Simulation summary

At the PBEsol level, ZnS (F-43m) (in tension along [100], other stresses relaxed) shows a true tensile stress σ at ε = 30% of 23.2 GPa.
According to r2SCAN, ScN (scandium nitride) (Fm-3m) (tensile loading in the [110] direction, uniaxial stress state) (remark: past the first instability in r2SCAN) has a true tensile stress σ at ε = 7.5% of 24.7 GPa, a true tensile stress σ at ε = 10% of 30.5 GPa, a true tensile stress σ at ε = 12.5% of 35.3 GPa, a true tensile stress σ at ε = 15% of 39.1 GPa, a true tensile stress σ at ε = 17.5% of 42.2 GPa and a true tensile stress σ at ε = 20% of 44.5 GPa.
At the PBEsol level, an ordered alloy with Zr on 1 of 8 Ti sites in TiN (Fm-3m) (neutral Ti7ZrN8 cell of symmetry Fm-3m, in tension along [100], other stresses relaxed) shows a true tensile stress σ at ε = 1% of 5.43 GPa, a true tensile stress σ at ε = 2.5% of 12.5 GPa, a true tensile stress σ at ε = 5% of 21.9 GPa, a true tensile stress σ at ε = 7.5% of 28.6 GPa, a true tensile stress σ at ε = 10% of 32.5 GPa and a true tensile stress σ at ε = 12.5% of 34.1 GPa.
According to RPBE, Co (P63/mmc) (under uniaxial strain perpendicular to (11-20), in-plane lattice parameters fixed) (remark: past the first instability in PBEsol) has a true tensile stress σ at ε = 19.5% of 22.1 GPa, a true tensile stress σ at ε = 21% of 22.7 GPa, a true tensile stress σ at ε = 24% of 23.7 GPa, a true tensile stress σ at ε = 25.5% of 24.0 GPa, a true tensile stress σ at ε = 27% of 24.5 GPa and a true tensile stress σ at ε = 28.5% of 24.9 GPa.
At the r2SCAN level, TiSi2 (Cmcm) (C49 structure, axes a < c < b, in tension along [001], other stresses relaxed) shows a true tensile stress σ at ε = 1% of 2.79 GPa, a true tensile stress σ at ε = 2.5% of 6.85 GPa, a true tensile stress σ at ε = 5% of 13.1 GPa, a true tensile stress σ at ε = 7.5% of 18.4 GPa, a true tensile stress σ at ε = 10% of 21.6 GPa and a true tensile stress σ at ε = 12.5% of 24.3 GPa.
At the r2SCAN level, MgAl2O4 (magnesium aluminum oxide) (Fd-3m) (spinel lattice, stretched along [100], with transverse and shear stresses relaxed) shows a true tensile stress σ at ε = 15% of 23.4 GPa.
According to r2SCAN, HfB2 (hafnium boride) (P6/mmm) (structure type AlB2, tensile axis ∥ [2-1-10], other σij = 0) has a true tensile stress σ at ε = 1% of 5.71 GPa, a true tensile stress σ at ε = 2.5% of 13.6 GPa, a true tensile stress σ at ε = 5% of 25.3 GPa, a true tensile stress σ at ε = 7.5% of 35.1 GPa and a true tensile stress σ at ε = 10% of 43.2 GPa.
According to PBEsol, ZrB2 (zirconium boride) (P6/mmm) (structure type AlB2, tensile axis ∥ [10-10], other σij = 0) has a true tensile stress σ at ε = 12.5% of 33.9 GPa and a true tensile stress σ at ε = 15% of 33.0 GPa.
At the PBEsol level, RuSi (ruthenium silicide) (Pm-3m) (stretched along [100] with all other stress components relaxed to a constant 8 GPa hydrostatic pressure, stress and strain in excess of their hydrostatic values) (remark: past the first instability in r2SCAN) shows a true tensile stress σ at ε = 10% of 29.9 GPa and a true tensile stress σ at ε = 12.5% of 29.0 GPa.
At the RPBE level, BaSnO3 (barium tin oxide) (Pm-3m) (cubic perovskite phase, loaded in tension along [111] under uniaxial-stress conditions) (remark: past the first instability in r2SCAN) shows a true tensile stress σ at ε = 27.5% of 28.3 GPa, a true tensile stress σ at ε = 30% of 28.8 GPa, a true tensile stress σ at ε = 32.5% of 28.7 GPa, a true tensile stress σ at ε = 35% of 28.2 GPa and a true tensile stress σ at ε = 37.5% of 28.0 GPa.
At the RPBE level, TaN (P-62m) (ε-phase structure, in tension along [0001], other stresses relaxed) (remark: past the first instability in r2SCAN) shows a true tensile stress σ at ε = 20% of 59.1 GPa, a true tensile stress σ at ε = 22.5% of 62.3 GPa, a true tensile stress σ at ε = 25% of 65.1 GPa, a true tensile stress σ at ε = 27.5% of 67.3 GPa, a true tensile stress σ at ε = 30% of 68.9 GPa and a true tensile stress σ at ε = 32.5% of 69.2 GPa.
At the RPBE level, Ti5Si3 (P63/mcm) (Mn5Si3-type structure, in tension along [10-10], other stresses relaxed) (remark: past the first instability in r2SCAN) shows a true tensile stress σ at ε = 20% of 26.2 GPa, a true tensile stress σ at ε = 22.5% of 27.1 GPa, a true tensile stress σ at ε = 25% of 27.5 GPa, a true tensile stress σ at ε = 27.5% of 27.2 GPa and a true tensile stress σ at ε = 30% of 18.1 GPa.
According to RPBE, an ordered alloy with vanadium at a site fraction x = 1/16 on the tungsten sublattice of W (Im-3m) (uncharged W15V ordered cell, symmetry Pm-3m, pulled along [100] under uniaxial stress) has a true tensile stress σ at ε = 15% of 28.0 GPa, a true tensile stress σ at ε = 17.5% of 28.0 GPa and a true tensile stress σ at ε = 20% of 26.0 GPa.
At the PBEsol level, SiC (P63mc) (WZ, [10-10] tension, other σij = 0) shows a true tensile stress σ at ε = 1% of 4.69 GPa, a true tensile stress σ at ε = 2.5% of 11.5 GPa, a true tensile stress σ at ε = 5% of 22.2 GPa, a true tensile stress σ at ε = 7.5% of 31.8 GPa, a true tensile stress σ at ε = 10% of 40.1 GPa and a true tensile stress σ at ε = 12.5% of 46.9 GPa.
At the r2SCAN level, CdSe (P63mc) (wurtzite structure, in tension along [2-1-10], other stresses relaxed) shows a true tensile stress σ at ε = 23.1% of 4.97 GPa.
According to PBEsol, PtSi (Pnma) (MnP-type structure, axes b < a < c, in tension along [010], other stresses relaxed) (remark: in r2SCAN the structure is unstable, or nearly so, even before it's strained) has a true tensile stress σ at ε = 14.2% of 17.6 GPa, a true tensile stress σ at ε = 15% of 17.6 GPa, a true tensile stress σ at ε = 15.6% of 17.4 GPa, a true tensile stress σ at ε = 16.2% of 16.9 GPa and a true tensile stress σ at ε = 17.5% of 14.8 GPa.